We ran r²SCAN+U on a (110) slab of Ni$_5$GeO$_4$(BO$_3$)$_2$ (Pmc2$_1$, orthorhombic) and found that its E$_{surf}$ is 1.11 J/m^2.